## InGaZnO4 in the amorphous phase, Ga atom (with a share of the trapped electrons; neighbours O at 1.89, 1.90 and 1.91 Å; nearest metal Zn at 2.56 Å; 1.7 Å from the defect) at an O vacancy (charge 0; the missing O was bonded to 1 In, 1 Ga and 1 Zn; nearest metals Ga at 1.7 Å, Zn at 1.8 Å, In at 2.4 Å, Zn at 3.2 Å and In at 3.4 Å)
r²SCAN ΔSCF results
remark: not checked against measurements; a learned potential made the glass
E_B(Ga 2p) − ⟨E_B(Ga 2p, defect-free film)⟩: -0.94 eV

## bare W(110), Mo(C6H6)2 adsorbed on a full inhibitor layer of acetic acid (bound by AcOH → C2H3O2* + ½ H2; 7.4 per nm²), less one molecule per cell,, 1.48 nm² cell
transition-state theory on optB88-vdW//r²SCAN+rVV10 results
remark: not checked against measurements; a structure isn't fully relaxed; with estimated vibrations
log10 k_des (k_des in s⁻¹) for desorption of the intact molecule at 150 °C: 12.2
log10 k_des (k_des in s⁻¹) for desorption of the intact molecule at 250 °C: 13.0

## S substituting for Co at the Σ11 (113)[1-10] symmetric tilt grain boundary in fluorite CoSi2, 2.13 solute atoms per nm²
PBEsol + Landauer transport results
remark: the same calculation in r2SCAN missed its lab check on pure metals' clean boundaries; may not be converged
solute-induced increase in specific grain boundary resistance: 0.64 fΩ m²
RA product: 2.51 fΩ m²
mean electron reflectivity: 67.0 %
area-normalized Landauer conductance: 0.2669 ×10¹⁵ S/m²

## (Sr, Ge)-codoped w-GaN with Sr on 8.33% and Ge on 8.33% of cation sites, stress-free, one quasi-random Ga40Sr4Ge4N48 cell
GGA-PBEsol results
remark: not checked against measurements
ε_11^S (static, ⊥ c): 11.13
clamped static relative permittivity along the c axis: 13.04

## Cu(111) (clean surface), reaction Ru(tmm)(CO)3 → Ru(tmm)(CO)2* + CO* (Ru(tmm)(CO)3 = tricarbonyl(trimethylenemethane)ruthenium) at a full inhibitor layer of 2,2,6,6-tetramethyl-3,5-heptanedione (enol) (bound by Hthd → C11H19O2* + ½ H2; 1.3 per nm²), 1.48 nm² cell
optB88-vdW//r²SCAN+rVV10 results
remark: not checked against measurements; the inhibitors move aside, over an unknown barrier
reaction energy to the adsorbed products, relative to the separated reactants: -0.47 eV

## ordered Hf0.5Zr0.5O2 (P-1, triclinic), lanthanum incorporated on the zirconium sublattice (LaZr), an ordered alloy
r²SCAN with HSE06 band edges + a polaron self-interaction correction results
remark: a charge may not be stable; this method missed its lab check on levels
zero-phonon line for electron capture in charge state 0: 4.37 eV
reorganization energy for electron capture by the q = 0 defect: 1.23 eV
mean energy of the phonons coupled to electron capture by a center of charge 0: 67 meV
lower bound on the HR factor for electron capture at charge 0: 18.3
classical activation energy for non-radiative electron capture by a centre of charge 0: 2.01 eV
emission FWHM at 300 K for electron capture in charge state 0: 0.73 eV

## Ga vacancy with 2 added H near the amorphous Al2O3/amorphous InGa3Zn2O8 interface, 2.2 Å into the amorphous InGa3Zn2O8 from interface 1
HSE results
remark: one site in one model; the glass itself may hold the carrier; includes a wider rearrangement of the stack; this method missed its lab check
thermodynamic transition level ε(+3/+2) relative to the valence band maximum of amorphous InGa3Zn2O8: 0.77 eV

## Al3Sc (Pm-3m, cubic), interstitial iodine (I_i), I takes a site of Al and pushes that atom out, under 1 bar of I2, if no compound forms
RPBE on rescaled r²SCAN geometries results
remark: not checked against measurements; the small cell strains the interstitial, raising its energy
log10 of the equilibrium concentration of dissolved I in atoms per host atom at 100 °C: -77.8
log10 of the equilibrium concentration of dissolved I in atoms per host atom at 400 °C: -45.0
log10 of the equilibrium concentration of dissolved I in atoms per host atom at 800 °C: -29.8

## Be-doped polar orthorhombic HfO2 (Pca2₁) with Be on 3.12% of cation sites and charge-compensating vacancies on 1.56% of O sites, (111) film at 0% biaxial strain, one quasi-random Hf31BeO63 cell
r²SCAN+rVV10 results
mass density: 10.271 g/cm³
effective IR-active phonon frequency: 310 cm^-1

## POF3/Ir(111) adsorption system
detailed balance with unit sticking on r²SCAN+rVV10//rev-vdW-DF2 results
remark: the same calculation in rev-vdW-DF2 missed its lab check on binding energies
common logarithm of the desorption rate coefficient k_des in s⁻¹ at 200 °C: 10.7
common logarithm of the desorption rate coefficient k_des in s⁻¹ at 300 °C: 11.8
common logarithm of the desorption rate coefficient k_des in s⁻¹ at 400 °C: 12.5

## reaction Rh(C2H4)2(acac)* + O* → Rh(CH3C(O)CHC(CH2)O)(C2H4)2* + OH* on Rh(211), acac: acetylacetonate
r²SCAN+rVV10//rev-vdW-DF2 results
remark: the same calculation in rev-vdW-DF2 missed its lab check; the slab's lower magnetic state isn't used
E_TS − E_IS, with the reactants adsorbed separately as the initial state: 0.92 eV

## loss of chlorine from Al(N(CH3)2)3Cl* to form Al(N(CH3)2)3* and Cl* on aluminum-terminated Al3Ta(110)
harmonic transition-state theory on optB88-vdW//rev-vdW-DF2 results
remark: the same calculation in rev-vdW-DF2 missed its lab check on barriers
log₁₀ of the forward rate constant k_f (s⁻¹) at 200 °C: 6.2
log₁₀ of the forward rate constant k_f (s⁻¹) at 300 °C: 7.6
log₁₀ of the forward rate constant k_f (s⁻¹) at 400 °C: 8.5
base-10 logarithm of the per-site reverse rate constant in s⁻¹ at 300 °C and unit coverages: 4.2

## reaction acac* → CH3C(O)CHC(CH2)O* + H* on Sc/Si-terminated ScSi(010) (axes c < a < b), acac: acetylacetonate
harmonic transition-state theory on optB88-vdW//rev-vdW-DF2 results
remark: the same calculation in rev-vdW-DF2 missed its lab check on barriers; the program warned about an electronic state
log₁₀ of the forward rate constant k_f (s⁻¹) at 200 °C: 7.6
log₁₀ of the forward rate constant k_f (s⁻¹) at 300 °C: 8.5
log₁₀ of the forward rate constant k_f (s⁻¹) at 400 °C: 9.1
base-10 logarithm of the per-site reverse rate constant in s⁻¹ at 300 °C and unit coverages: 2.5

## CoCp2 adsorbed on β-Si3N4(0001) with 6.0 OH and 6.0 NH per nm², coverage 0.67 per nm², intact
r²SCAN+rVV10 results
remark: not checked against measurements; the surface is metastable, as it has a lower form
adsorption energy (negative if bound): -0.59 eV

## Ni5Al3 (Cmmm), off-center N on Al's site, the 2b Al site, with the a axis shorter than b
GGA-PBEsol results
remark: not checked against measurements
ΔE_f relative to the most stable N site (Ni-rich limit set by E_f = 0 for a native defect): 0.35 eV
ΔE_f relative to the most stable N site (Al-rich limit set by E_f = 0 for a native defect): 0.92 eV
defect formation energy relative to the lowest-energy N site, with chemical potentials halfway between their extremes: 0.64 eV

## displacement of 2 H2O from [Co(H2O)6]²⁺(aq) by C2H4NO2⁻(aq) to form [Co(C2H4NO2)(H2O)4]⁺(aq), ligand, in any protonation state: acetohydroxamate
ωB97M-V/SMD//B3LYP-D4 with no outer waters results
remark: this method missed its lab check; the method's mean absolute error on like measurements is 8.1 log units
log stability constant (log₁₀ K) at 25 °C: 16.3
standard molar Gibbs energy of reaction at 25 °C: -92.8 kJ mol⁻¹

## a-In–Ga–Zn–O with cation ratio In:Ga:Zn = 3:1:2, O atom (bonded to 3 In; 3.19 Å from the defect) at interstitial H (charge -1; as H on metal; nearest metals Ga at 1.7 Å, In at 1.9 Å, Zn at 2.2 Å, Ga at 3.0 Å and In at 3.4 Å)
r²SCAN results
remark: not checked against measurements; a learned potential made the glass; the structure isn't a minimum in HSE06; usually not the lowest form at this charge; without the cell's charged background, about 0.2 eV higher per unit of positive charge; with the core hole its sign may differ
initial-state O 1s core-level binding energy shift relative to the O average in the defect-free film: -0.08 eV
O 1s BE shift (initial state only, same atom, defective minus pristine): 0.17 eV

## amorphous In-Ga-Zn oxide (In:Ga:Zn = 1:2:1), O atom (neighbours Zn at 1.89 Å (which has 4 O), Ga at 1.90 Å (5 O), In at 2.26 Å (6 O), In at 2.29 Å (6 O)), defect-free, quenched sample 2, rearranged to a lower form, 1 eV broadening, energy scale calibrated to ZnO's measured peak
r²SCAN with half a core hole results
remark: such values missed their lab check; a learned potential made the glass
rising-edge energy at 0.25 Mb in the O K-edge absorption spectrum: 532.04 eV
O K-edge XAS centroid (528–548 eV): 539.01 eV
photon energy of the 1st of 5 absorption maxima at the oxygen K edge: 535.4 eV
O K-edge NEXAFS peak energy (2nd peak out of 5): 537.2 eV
hν at O K-edge XAS peak 3 of 5: 539.3 eV
O K-edge XAS peak position (4th of 5 peaks): 541.4 eV

## isolated neutral Mn–Ge diatomic system, lowest electronic state found, head-on collision, by centre-of-mass energy
scalar-relativistic r²SCAN results
remark: not checked against measurements
r_min(E = 1000 eV): 0.538 Å
r_min(E = 3000 eV): 0.381 Å

## (111) surface of silicon with every outermost atom terminated by a single hydrogen atom, etch step (*Si)GeHF2 + HF(g) + H2O(g) → *SiH + GeHF3(g) + H2O(g) (HF breaking the last Ge-Si back bond, with H2O as the proton's relay), 1.15 nm² cell
rev-vdW-DF2//r²SCAN+rVV10 results
remark: not checked against measurements
energy change on co-adsorbing the two unreacted molecules (negative means bound): -0.87 eV
energy of the separated products relative to the separated reactants: 0.02 eV
ΔE (separated reactants → adsorbed products): -0.33 eV
E(both gaseous products desorbed) − E(both adsorbed): 0.34 eV

## the reaction 7/2 [AlH(CH3)2]2(g) + TiF4(g) → TiAl2(s) + 4 Al(CH3)2F(g) + AlH2(CH3)(g) + 5 CH4(g)
CCSD(T) with measured sublimation enthalpies and rev-vdW-DF2's formation energy of the solid results
ΔH_rxn(298 K): -1.96 eV

## surface step CCHCH2CHCCH2CH2CHO* + O* → CCHCH2CCCH2CH2CHO* + OH* on the (0001) face of ruthenium
optB88-vdW//rev-vdW-DF2 results
remark: the same calculation in rev-vdW-DF2 missed its lab check
E_TS − E_IS, with the reactants adsorbed separately as the initial state: 1.35 eV

## the gas-phase reaction PH2(nPr) → PH2 + nPr
a collision-limit estimate on PBE0-D3(BJ) results
remark: not checked against measurements
log10 of the upper-bound first-order rate constant (s⁻¹) in the high-pressure limit at 200 °C: -12.2
log10 of the upper-bound first-order rate constant (s⁻¹) in the high-pressure limit at 300 °C: -6.7
log10 of the upper-bound first-order rate constant (s⁻¹) in the high-pressure limit at 400 °C: -2.9

## reactant complex of the gas-phase reaction Si(CH3)3(N(CH3)2) + Si(OH)2(OSiH3)2 → Si(CH3)3(OSi(OH)(OSiH3)2) + HN(CH3)2, singlet; second reactant: a molecular model of a geminal silanol; surface modeled: silica
r²SCAN-D4//ωB97X-D3(BJ) results
remark: not checked against measurements
relative enthalpy at 298 K (vs. separated reactants): -51.9 kJ mol⁻¹